According to r²SCAN on r²SCAN+rVV10 geometries, a Xe atom (no bond to the surface) of reacted XeF2 (split into Xe (with no bond to the surface) and 2 × F (on Ta)) on clean Ta(110) (adsorbed at an areal density of 0.81/nm²) (remark: other products may be lower) has a ground-state QTAIM charge of Xe of -0.01 e, a Xe Bader charge (core-hole state, incl. hole charge) of 0.81 e and an adsorbate Bader electron gain in the core-hole state (overstates charge transfer) of 0.22.